Simulation summary

amorphous InGaZnO4 of low density (5.53 g/cm³), O atom (neighbours Ga at 1.94 Å (which has 5 O), In at 2.08 Å (4 O), In at 2.19 Å (6 O); 3.5 Å from the defect) at an O vacancy (charge 0; the missing O was bonded to 2 In and 2 Ga; nearest metals Ga at 1.7 Å, In at 1.8 Å, In at 2.4 Å, Ga at 2.5 Å and In at 3.3 Å)
functional: r²SCAN ΔSCF
remark: not checked against measurements; a learned potential made the glass
O 1s core-level binding energy shift relative to the O average in the defect-free film: -0.47 eV